DFT results

gas-phase silylation SiH2Cl2 + SiH2Cl2 → SiHCl2SiHCl2 + H2
functional: r²SCAN-D4//ωB97X-D3(BJ)
remark: not checked against measurements
enthalpic barrier at 298 K from infinitely separated reactants along the singlet reaction path: 248.4 kJ/mol

gas-phase reaction Al(CH3CH(CH2)CH3)2(CH3) → AlH(CH3CH(CH2)CH3)(CH3) + CH3C(CH2)CH3
functional: RPBE//PBE0-D3(BJ)
remark: the same calculation in ωB97M-V missed its lab check on main-group barriers
enthalpy barrier at 298 K for one step: 92.2 kJ/mol

gas-phase reaction GeCl4 + HF → GeFCl3 + HCl
functional: ωB97M(2)//PBE0-D3(BJ)
remark: not checked against measurements; the barrier from the reactants' complex may be much higher
one-step barrier height in enthalpy at 298 K with respect to the free reactants: 119.8 kJ/mol

gas-phase reaction GeMe4 + HF → GeMe3F + CH4
functional: PBE0-D3(BJ)
remark: not checked against measurements; the barrier from the reactants' complex may be much higher
one-step barrier height in enthalpy at 298 K with respect to the free reactants: 137.3 kJ/mol
activation entropy at 298 K and 1 bar for a single step, relative to separated reactants: -130 J/(mol K)

gas-phase reaction BiH2(OtBu) → BiH2(OH) + Me2C=CH2
functional: r²SCAN-D4//PBE0-D3(BJ)
remark: not checked against measurements
one-step enthalpic barrier at 298 K: 208.7 kJ/mol

the gas-phase ligand exchange MoO2I2 + Si2H6 → MoH(O)2I + SiH3SiH2I
functional: r²SCAN-D4//ωB97X-D3(BJ)
remark: not checked against measurements
enthalpic barrier at 298 K from infinitely separated reactants along the singlet reaction path: 111.9 kJ/mol

the gas-phase oxidative addition Rh(C2H4)(acac) + NH3 → RhH(C2H4)(acac)(NH2), acac: acetylacetonate
functional: r²SCAN-D4//ωB97X-D3(BJ)
remark: the same calculation in ωB97M-V missed its lab check on activation energies
enthalpic barrier at 298 K from infinitely separated reactants along the singlet reaction path: -27.9 kJ/mol

gas-phase reaction ZrCp2Cl2 + H2O → ZrCpCl2(OH) + CpH
functional: ωB97M-V//PBE0-D3(BJ)
remark: not checked against measurements; the barrier from the reactants' complex may be much higher
one-step barrier height in enthalpy at 298 K with respect to the free reactants: 94.4 kJ/mol
ΔG^‡ at 298 K, 1 bar for one step, referenced to isolated reactants: 137 kJ/mol
ΔG^‡ at 500 K, 1 bar for one step, referenced to isolated reactants: 167 kJ/mol
ΔG^‡ at 700 K, 1 bar for one step, referenced to isolated reactants: 197 kJ/mol

gas-phase reaction Al(NiPr2)3 → Al(NHiPr)(NiPr2)2 + propene
functional: r²SCAN-D4//PBE0-D3(BJ)
remark: not checked against measurements
one-step enthalpic barrier at 298 K: 259.5 kJ/mol

the gas-phase oxidative addition Pt(CH3)2(cod) + H2O → PtH(CH3)2(cod)(OH), cod: 1,5-cyclooctadiene
functional: ωB97M-V//ωB97X-D3(BJ)
remark: this method missed its lab check on activation energies
enthalpic barrier at 298 K from infinitely separated reactants along the singlet reaction path: 191.6 kJ/mol

gas-phase abstraction Al(CH3CH(CH3)O)(CH3)2 + CH3 → Al(CH3CH(CH3)O)(CH2)(CH3) + CH4
functional: PBE0-D3(BJ)//ωB97X-D3(BJ)
remark: the same calculation in ωB97M-V missed its lab check on activation energies
activation enthalpy at 298 K relative to the separated reactants on the doublet surface: 31.5 kJ/mol

gas-phase reaction Si(CH3)2(N(CH3)2)2 + SiH(OSiH3)3 → SiH(CH3)2(N(CH3)2) + Si(OSiH3)3(N(CH3)2), second reactant: a molecular model of a hydride; surface modeled: silica
functional: PW6B95-D3(BJ)//ωB97X-D3(BJ)
remark: not checked against measurements
enthalpic barrier at 298 K from infinitely separated reactants along the singlet reaction path: 88.2 kJ/mol

gas-phase ligand exchange Cu(dmap)2 + Si2H6 → CuH(dmap) + CH3N(CH3)CH2CH(CH3)OSiH2SiH3, dmap: 1-dimethylamino-2-propoxide
functional: PW6B95-D3(BJ)//ωB97X-D3(BJ)
remark: not checked against measurements; the saddle lies below the separated products
activation enthalpy at 298 K relative to the separated reactants on the doublet surface: 10.6 kJ/mol

the gas-phase ligand exchange WCl5 + Zn(C2H5)2 → W(C2H5)Cl4 + Zn(C2H5)Cl
functional: r²SCAN-D4//ωB97X-D3(BJ)
remark: not checked against measurements; strong spin-orbit coupling is left out
activation enthalpy at 298 K relative to the separated reactants on the doublet surface: -24.5 kJ/mol

gas-phase reaction GaMe2(NiPr2) → GaHMe2 + iPrN=CMe2
functional: ωB97M(2)//PBE0-D3(BJ)
remark: not checked against measurements
one-step enthalpic barrier at 298 K: 137.7 kJ/mol

gas-phase reaction Zr(tBu)Cl3 → ZrHCl3 + Me2C=CH2
functional: ωB97M-V//PBE0-D3(BJ)
remark: not checked against measurements
one-step enthalpic barrier at 298 K: 118.5 kJ/mol
ΔG‡ (298 K, 1 bar), one step: 120 kJ/mol
ΔG‡ (500 K, 1 bar), one step: 120 kJ/mol
ΔG‡ (700 K, 1 bar), one step: 119 kJ/mol

gas-phase reaction Zr(NHiPr)(NMe2)3 → Zr(NH2)(NMe2)3 + propene
functional: ωB97M-V//PBE0-D3(BJ)
remark: not checked against measurements
one-step enthalpic barrier at 298 K: 281.0 kJ/mol
ΔG‡ (298 K, 1 bar), one step: 284 kJ/mol
ΔG‡ (500 K, 1 bar), one step: 285 kJ/mol
ΔG‡ (700 K, 1 bar), one step: 286 kJ/mol

the gas-phase reaction ScEt3 + NH3 → ScEt2(NH2) + C2H6
functional: CCSD(T)//PBE0-D3(BJ)
remark: not checked against measurements; the reactants first form a complex; the barrier from the reactants' complex may be much higher
one-step barrier height in enthalpy at 298 K with respect to the free reactants: -48.2 kJ/mol

gas-phase reaction Al(CH2CHCH2)Cl2 → Al(CH2CHCH)Cl + HCl
functional: r²SCAN+rVV10//PBE0-D3(BJ)
remark: the same calculation in ωB97M-V missed its lab check on main-group barriers; the saddle lies below the separated products
enthalpy barrier at 298 K for one step: 218.8 kJ/mol

gas-phase reaction Zr(NMe2)3(NiPr2) → ZrH(NMe2)3 + iPrN=CMe2
functional: ωB97M(2)//PBE0-D3(BJ)
remark: not checked against measurements; the saddle lies below the separated products
one-step enthalpic barrier at 298 K: 152.7 kJ/mol

the gas-phase ligand exchange Pt(CH2CHCH2)2 + Al(CH3)3 → Pt(CH2CHCH2)(CH3) + Al(CH2CHCH2)(CH3)2
functional: PW6B95-D3(BJ)//ωB97X-D3(BJ)
remark: not checked against measurements
enthalpic barrier at 298 K from infinitely separated reactants along the singlet reaction path: 19.4 kJ/mol

gas-phase reaction SiH3(NSi2H6) → SiH2 + disilazane, NSi2H6: disilylamido
functional: CCSD(T)//PBE0-D3(BJ)
remark: not checked against measurements
one-step enthalpic barrier at 298 K: 297.5 kJ/mol

gas-phase reaction SeH(hmds) → Se + SiMe3(NHSiMe3), hmds: bis(trimethylsilyl)amido
functional: CCSD(T)//PBE0-D3(BJ)
remark: not checked against measurements; the products need a change of spin
one-step enthalpic barrier at 298 K: 135.8 kJ/mol

gas-phase reaction Si5H12 + H2O → Si(SiH3)3(OH) + SiH4
functional: PBE0-D3(BJ)
remark: not checked against measurements; the barrier from the reactants' complex may be much higher
one-step barrier height in enthalpy at 298 K with respect to the free reactants: 168.3 kJ/mol
activation entropy at 298 K and 1 bar for a single step, relative to separated reactants: -135 J/(mol K)

the gas-phase reaction Ru(dmap)3 + H2O → Ru(OH)(dmap)2 + Hdmap, dmap: 1-dimethylamino-2-propoxo
functional: ωB97M-V//PBE0-D3(BJ)
remark: not checked against measurements; the saddle lies below the separated products; the reactants first form a complex; the barrier from the reactants' complex may be much higher
one-step barrier height in enthalpy at 298 K with respect to the free reactants: -16.2 kJ/mol
ΔG^‡ at 298 K, 1 bar for one step, referenced to isolated reactants: 27 kJ/mol
ΔG^‡ at 500 K, 1 bar for one step, referenced to isolated reactants: 59 kJ/mol
ΔG^‡ at 700 K, 1 bar for one step, referenced to isolated reactants: 91 kJ/mol

gas-phase protolysis Ni(CH2CHCH2)Cp + CH3OH → Ni(CH2CHCH2)(CH3O) + CpH
functional: PW6B95-D3(BJ)//ωB97X-D3(BJ)
remark: the same calculation in ωB97M-V missed its lab check on activation energies; the saddle lies below the separated products
enthalpic barrier at 298 K from infinitely separated reactants along the singlet reaction path: 89.1 kJ/mol

gas-phase protolysis Al(CH3CH(CH3)O)(CH3)2 + HCOOH → Al(CH3CH(CH3)O)(HCOO)(CH3) + CH4
functional: ωB97M-V//ωB97X-D3(BJ)
remark: this method missed its lab check on activation energies
enthalpic barrier at 298 K from infinitely separated reactants along the singlet reaction path: -65.8 kJ/mol

gas-phase reaction Rh(allyl)(CO)2 + NH3 → Rh(NH2)(CO)2 + propene
functional: r²SCAN-D4//PBE0-D3(BJ)
remark: not checked against measurements; the saddle lies below the separated products; the barrier from the reactants' complex may be much higher
one-step barrier height in enthalpy at 298 K with respect to the free reactants: 53.3 kJ/mol

gas-phase reaction SiI3OCH(CH2N(CH3)2)(CH3) → CH3N(CH3)CH2CHCH2 + SiI3OH
functional: ωB97M-V//PBE0-D3(BJ)
remark: this method missed its lab check on main-group barriers
enthalpy barrier at 298 K for one step: 217.7 kJ/mol

protonolysis reaction Ga(CH3)3(g) + CH3OH(g) → Ga(CH3O)(CH3)2(g) + CH4(g)
functional: r²SCAN-D4//ωB97X-D3(BJ)
remark: the same calculation in ωB97M-V missed its lab check on activation energies
enthalpic barrier at 298 K from infinitely separated reactants along the singlet reaction path: 11.5 kJ/mol

gas-phase reaction SnH3(NMe2) → SnH2 + HNMe2
functional: ωB97M-V//PBE0-D3(BJ)
remark: not checked against measurements
one-step enthalpic barrier at 298 K: 189.0 kJ/mol
ΔG‡ (298 K, 1 bar), one step: 189 kJ/mol
ΔG‡ (500 K, 1 bar), one step: 189 kJ/mol
ΔG‡ (700 K, 1 bar), one step: 190 kJ/mol

gas-phase reaction Pt(Me-amd)2 + H2O → Pt(OH)(Me-amd) + HMe-amd, Me-amd: N,N'-dimethylacetamidinato
functional: CCSD(T)//PBE0-D3(BJ)
remark: not checked against measurements; the saddle lies below the separated products; the barrier from the reactants' complex may be much higher
one-step barrier height in enthalpy at 298 K with respect to the free reactants: 75.2 kJ/mol